Computed values

We ran r²SCAN-D4//ωB97X-D3(BJ) on the gas-phase protolysis WH2Cp2 + HCl → WHCp2Cl + H2 (remark: the same calculation in ωB97M-V missed its lab check on activation energies) and found that its activation enthalpy ΔH‡ at 298 K for the singlet pathway from isolated reactants is 105.1 kJ/mol.
When the gas-phase reaction Si(nPr)Cl3 → SiHCl3 + propene is calculated with ωB97M-V//PBE0-D3(BJ) (remark: not checked against measurements), the one-step activation enthalpy at 298 K is 317.5 kJ/mol, the Gibbs activation energy of the one-step reaction at 298 K and 1 bar is 319 kJ/mol, the Gibbs activation energy of the one-step reaction at 500 K and 1 bar is 319 kJ/mol and the Gibbs activation energy of the one-step reaction at 700 K and 1 bar is 319 kJ/mol.
When the gas-phase reaction Rh(Me-amd)(CO)2 + NH3 → Rh(NH2)(CO)2 + HMe-amd (Me-amd: N,N'-dimethylacetamidinato) is calculated with ωB97M-V//PBE0-D3(BJ) (remark: not checked against measurements; the saddle lies below the separated products; the reactants first form a complex; the barrier from the reactants' complex may be much higher), the ΔH‡ (298 K), one step, relative to separated reactants is -9.2 kJ/mol, the Δ‡G (one step, 298 K, 1 bar, from separated reactants) is 42 kJ/mol, the Δ‡G (one step, 500 K, 1 bar, from separated reactants) is 75 kJ/mol and the Δ‡G (one step, 700 K, 1 bar, from separated reactants) is 108 kJ/mol.
We ran CCSD(T)//PBE0-D3(BJ) on the gas-phase reaction AlH2Ph → AlH + C6H6 (remark: not checked against measurements) and found that its one-step activation enthalpy at 298 K is 295.9 kJ/mol.
We ran ωB97M(2)//PBE0-D3(BJ) on the gas-phase reaction TaBr5 + H2S → TaBr4(SH) + HBr (remark: not checked against measurements; the barrier from the reactants' complex may be much higher) and found that its ΔH‡ (298 K), one step, relative to separated reactants is 26.1 kJ/mol.
We ran r²SCAN-D4//PBE0-D3(BJ) on the gas-phase reaction vtms → Si(CH2)(CH3)2 + C2H4 (vtms: vinyltrimethylsilane, SiC5H12) (remark: the same calculation in ωB97M-V missed its lab check on main-group barriers) and found that its ΔH‡(298 K), single step is 334.4 kJ/mol.
When the protolysis reaction TiF4(g) + CH3CH(CH3)OH(g) → Ti(CH3CH(CH3)O)F3(g) + HF(g) is calculated with r²SCAN-D4//ωB97X-D3(BJ) (remark: the same calculation in ωB97M-V missed its lab check on activation energies; the saddle lies below the separated products), the activation enthalpy ΔH‡ at 298 K for the singlet pathway from isolated reactants is 1.7 kJ/mol.
When the gas-phase protolysis RhCl(CO)2 + H2O2 → Rh(OOH)(CO)2 + HCl is calculated with PBE0-D3(BJ)//ωB97X-D3(BJ) (remark: the same calculation in ωB97M-V missed its lab check on activation energies; the saddle lies below the separated products), the activation enthalpy ΔH‡ at 298 K for the singlet pathway from isolated reactants is 15.3 kJ/mol.
When the gas-phase reaction EtCpH → cyclo[C(CHCH3)CHCHCHCH] + H2 (EtCpH: 1-ethylcyclopentadiene) is calculated with r²SCAN-D4//PBE0-D3(BJ) (remark: the same calculation in ωB97M-V missed its lab check on main-group barriers), the ΔH‡(298 K), single step is 363.0 kJ/mol.
We ran r²SCAN-D4//ωB97X-D3(BJ) on the gas-phase silylation NbCl5 + SiH2Cl2 → Nb(SiHCl2)Cl4 + HCl (remark: not checked against measurements) and found that its activation enthalpy ΔH‡ at 298 K for the singlet pathway from isolated reactants is 116.6 kJ/mol.
We ran PBE0-D3(BJ) on the gas-phase reaction Cu(dmap)2 + H2 → CuH(dmap) + Hdmap (dmap: 1-dimethylamino-2-propoxo) (remark: not checked against measurements; the saddle lies below the separated products; oxidative addition wasn't searched) and found that its ΔH‡ (298 K), one step, relative to separated reactants is 94.7 kJ/mol and its single-step activation entropy from isolated reactants at T = 298 K, p = 1 bar is -120 J/(mol K).
We ran CCSD(T)//PBE0-D3(BJ) on the gas-phase reaction TiCl3(NHEt) → TiHCl3 + HN=CHMe (remark: not checked against measurements; the saddle lies below the separated products) and found that its one-step activation enthalpy at 298 K is 186.6 kJ/mol.
When the gas-phase reaction Ru(Me-amd)2(CO)2 → RuH(Me-amd)(CO)2 + CH3NC(CH3)NCH2 (Me-amd: N,N'-dimethylacetamidinate) is calculated with PBE0-D3(BJ) (remark: the same calculation in ωB97M-V missed its lab check on main-group barriers; the saddle lies below the separated products; a bond opens before this saddle, over an unknown barrier), the ΔH‡(298 K), single step is 126.4 kJ/mol and the ΔS‡ at 298 K and 1 bar for one step is -16 J/(mol K).
When the ligand redistribution MoO2Br2(g) + Si2H6(g) → MoH(O)2Br(g) + SiH3SiH2Br(g) is calculated with PW6B95-D3(BJ)//ωB97X-D3(BJ) (remark: not checked against measurements), the activation enthalpy ΔH‡ at 298 K for the singlet pathway from isolated reactants is 102.8 kJ/mol.
When the gas-phase reaction SiH3(nBu) → SiH2 + butane is calculated with CCSD(T)//PBE0-D3(BJ) (remark: the same calculation in ωB97M-V missed its lab check), the one-step activation enthalpy at 298 K is 288.4 kJ/mol.
We ran PBE0-D3(BJ) on the gas-phase reaction SiPh(OMe)3 + H2O → SiPh(OH)(OMe)2 + MeOH (remark: not checked against measurements; the barrier from the reactants' complex may be much higher) and found that its ΔH‡ (298 K), one step, relative to separated reactants is 87.7 kJ/mol and its single-step activation entropy from isolated reactants at T = 298 K, p = 1 bar is -178 J/(mol K).
We ran PBE0-D3(BJ) on the gas-phase reaction SnCl3(NiPr2) → SnCl3(NHiPr) + propene (remark: not checked against measurements) and found that its one-step activation enthalpy at 298 K is 254.2 kJ/mol and its Δ‡S (one step, 298 K, 1 bar) is -4 J/(mol K).
When the gas-phase reaction SeI2 + NH3 → SeI(NH2) + HI is calculated with PBE0-D3(BJ) (remark: not checked against measurements; the saddle lies below the separated products; the barrier from the reactants' complex may be much higher), the ΔH‡ (298 K), one step, relative to separated reactants is 56.3 kJ/mol and the single-step activation entropy from isolated reactants at T = 298 K, p = 1 bar is -149 J/(mol K).
We ran PBE0-D3(BJ)//ωB97X-D3(BJ) on the gas-phase reaction Al(CH3CH(CH3)O)(CH3)2 + cyclo[NHSiH2NHSiH2] → Al(cyclo[NSiH2NHSiH2])(CH3)2 + CH3CH(CH3)OH (second reactant: a molecular model of a silazane ring of two Si; surface modeled: silicon nitride) (remark: not checked against measurements; the saddle lies below the separated products; a structure keeps a stray imaginary mode) and found that its activation enthalpy ΔH‡ at 298 K for the singlet pathway from isolated reactants is -48.9 kJ/mol.
We ran ωB97M(2)//PBE0-D3(BJ) on the gas-phase reaction Al(CH2CHCH2)(CH3)2 → Al(CH2CHCH)(CH3) + CH4 (remark: the same calculation in ωB97M-V missed its lab check on main-group barriers) and found that its ΔH‡(298 K), single step is 209.0 kJ/mol.
When gas-phase abstraction from ZrCl4 by atomic hydrogen to form ZrCl3 and HCl is calculated with CCSD(T)//ωB97X-D3(BJ) (remark: the same calculation in ωB97M-V missed its lab check on activation energies; its basis overbinds saddles with such heavy atoms, so the barrier is probably too low), the ΔH‡(298 K) relative to separated reactants on the doublet surface is 48.2 kJ/mol.
When the gas-phase abstraction Ir(MeCp)(cod) + OH → Ir(cyclo[CH2CH2CHCHCH2CHCHCH])(MeCp) + H2O (cod: 1,5-cyclooctadiene) is calculated with r²SCAN-D4//ωB97X-D3(BJ) (remark: the same calculation in ωB97M-V missed its lab check on activation energies), the ΔH‡(298 K) relative to separated reactants on the doublet surface is -48.2 kJ/mol.
We ran ωB97M(2)//PBE0-D3(BJ) on the gas-phase reaction La(OtBu)3 + H2O → La(OH)(OtBu)2 + tBuOH (remark: not checked against measurements; the saddle lies below the separated products; the reactants first form a complex; the barrier from the reactants' complex may be much higher) and found that its ΔH‡ (298 K), one step, relative to separated reactants is -63.8 kJ/mol.
When the gas-phase reaction Al(iPr)3 + NH3 → Al(iPr)2(NH2) + C3H8 is calculated with ωB97M(2)//PBE0-D3(BJ) (remark: not checked against measurements; the barrier from the reactants' complex may be much higher), the ΔH‡ (298 K), one step, relative to separated reactants is 5.0 kJ/mol.